{"formula": "Ni2GeO4", "sg": "Pnma", "xc": "r2SCAN+U", "maximum on-site magnetic moment [μB]": 1.71, "saturation magnetisation μ_0M_s [T]": 0.00, "ferromagnetic stabilization energy relative to the lowest competing magnetic order [meV per magnetic atom]": -10, "experimental value": "Ni2GeO4 (cubic, Fd-3m): ordered moment 2.2 μB (for Ni, 4.2 K)"}
{"formula": "Mg3VS4", "sg": "#123", "xc": "r2SCAN+rVV10", "maximum on-site magnetic moment [μB]": 2.44, "saturation magnetisation μ_0M_s [T]": 0.00, "ferromagnetic stabilization energy relative to the lowest competing magnetic order [meV per magnetic atom]": -92}
{"formula": "MoO(OH)", "sg": "R3m", "xc": "r2SCAN+U", "maximum on-site magnetic moment [μB]": 1.76, "saturation magnetisation μ_0M_s [T]": 0.00, "ferromagnetic stabilization energy relative to the lowest competing magnetic order [meV per magnetic atom]": -27}
{"formula": "MnCo2Al4", "sg": "R-3m", "xc": "DFT-r2SCAN", "maximum on-site magnetic moment [μB]": 3.17, "saturation magnetisation μ_0M_s [T]": 0.00, "magnitude of the spin polarisation P at the Fermi energy [%]": 0.00, "ferromagnetic stabilization energy relative to the lowest competing magnetic order [meV per magnetic atom]": -15}
{"formula": "Rh3PbBiS2", "sg": "#166", "xc": "DFT-r2SCAN", "remark": "the magnetic order is undecided", "maximum on-site magnetic moment [μB]": 0.17, "saturation magnetisation μ_0M_s [T]": 0.05, "magnitude of the spin polarisation P at the Fermi energy [%]": 13}
{"formula": "YGa", "sg": "#63", "xc": "DFT-r2SCAN", "maximum on-site magnetic moment [μB]": 0.10, "saturation magnetisation μ_0M_s [T]": 0.06, "magnitude of the spin polarisation P at the Fermi energy [%]": 42, "ferromagnetic stabilization energy relative to the lowest competing magnetic order [meV per magnetic atom]": 11}
{"formula": "MgMnMo3O8", "sg": "#186", "xc": "DFT-HSE06", "remark": "the magnetic order is undecided", "maximum on-site magnetic moment [μB]": 4.17, "saturation magnetisation μ_0M_s [T]": 0.00, "ferromagnetic stabilization energy relative to the lowest competing magnetic order [meV per magnetic atom]": -0.4}
{"formula": "ilmenite-type ZnMnO3", "xc": "r2SCAN+U", "maximum on-site magnetic moment [μB]": 2.65, "saturation magnetisation μ_0M_s [T]": 0.72, "ferromagnetic stabilization energy relative to the lowest competing magnetic order [meV per magnetic atom]": 5}
{"formula": "Ti2NiB2", "sg": "Cmmm", "xc": "DFT-r2SCAN", "remark": "the magnetic order is undecided", "maximum on-site magnetic moment [μB]": 0.23, "saturation magnetisation μ_0M_s [T]": 0.00, "magnitude of the spin polarisation P at the Fermi energy [%]": 0.00, "ferromagnetic stabilization energy relative to the lowest competing magnetic order [meV per magnetic atom]": -3}
{"formula": "CaLa2Y", "sg": "#166", "xc": "DFT-r2SCAN", "maximum on-site magnetic moment [μB]": 0.16, "saturation magnetisation μ_0M_s [T]": 0.00, "magnitude of the spin polarisation P at the Fermi energy [%]": 0.00, "ferromagnetic stabilization energy relative to the lowest competing magnetic order [meV per magnetic atom]": -17}
{"formula": "SrCr2O4", "sg": "#62", "xc": "DFT-r2SCAN", "maximum on-site magnetic moment [μB]": 2.40, "saturation magnetisation μ_0M_s [T]": 0.00, "ferromagnetic stabilization energy relative to the lowest competing magnetic order [meV per magnetic atom]": -13}
{"formula": "MgFe3Al2Si2N8", "sg": "P-4", "xc": "DFT-r2SCAN", "remark": "the magnetic order is undecided", "maximum on-site magnetic moment [μB]": 3.35, "saturation magnetisation μ_0M_s [T]": 0.27, "magnitude of the spin polarisation P at the Fermi energy [%]": 100, "ferromagnetic stabilization energy relative to the lowest competing magnetic order [meV per magnetic atom]": -282}
{"formula": "TbBiV2W2O12", "sg": "#4", "xc": "r2SCAN+U", "remark": "4f moments left out", "maximum on-site magnetic moment [μB]": 1.48, "saturation magnetisation μ_0M_s [T]": 0.22, "ferromagnetic stabilization energy relative to the lowest competing magnetic order [meV per magnetic atom]": 1}
{"formula": "Na4Cu2MnTiO8", "sg": "#2", "xc": "r2SCAN+U", "remark": "the magnetic order is undecided", "maximum on-site magnetic moment [μB]": 2.68, "saturation magnetisation μ_0M_s [T]": 0.07, "ferromagnetic stabilization energy relative to the lowest competing magnetic order [meV per magnetic atom]": -31.7}
{"formula": "Ni2Ge3O8", "sg": "C2/m", "xc": "r2SCAN+U", "maximum on-site magnetic moment [μB]": 1.68, "saturation magnetisation μ_0M_s [T]": 0.00, "ferromagnetic stabilization energy relative to the lowest competing magnetic order [meV per magnetic atom]": -2}
{"formula": "Tl2CoMnO6", "sg": "#14", "xc": "r2SCAN+U", "maximum on-site magnetic moment [μB]": 2.78, "saturation magnetisation μ_0M_s [T]": 0.63, "ferromagnetic stabilization energy relative to the lowest competing magnetic order [meV per magnetic atom]": 10}